{"compound": "InSbGeSe4", "space_group": "R3m", "method": "B3LYP", "calculated smallest direct gap [eV]": 1.399}
{"compound": "KLiS", "space_group": "P4/nmm", "system": "on the lattice of RbLiS", "method": "GW (G0W0@LDA)", "calculated smallest direct gap [eV]": 4.517}
{"compound": "Ge₅Si", "space_group": "P3̄m1, No. 164", "method": "r2SCAN", "calculated smallest direct gap [eV]": 0.228}
{"compound": "Sc₂PbTiO₆", "space_group": "R3, No. 146", "system": "(0001) biaxial strain, ε = +1.2%", "method": "DD-r2SCANH", "calculated smallest direct gap [eV]": 4.438}
{"compound": "CsRbLi₂Te₂", "space_group": "P4mm, No. 99", "method": "PBEsol", "calculated smallest direct gap [eV]": 2.305}
{"compound": "HfSiC₂", "space_group": "Pmc2₁, No. 26", "method": "HSE06", "calculated smallest direct gap [eV]": 1.152}
{"compound": "CsScGeBr₆", "space_group": "P312, No. 149", "method": "HISS+SOC", "calculated smallest direct gap [eV]": 4.295}
{"compound": "CaCuN", "space_group": "P42/mmc", "method": "r2SCANh", "calculated smallest direct gap [eV]": 1.255}